D019 InTi3, Pd_{In}, 1 out of 6 / DFT (r2SCAN) / D(E) averaged from about 0.4 eV below to about 0.4 eV above EF 1.225 states/eV per atom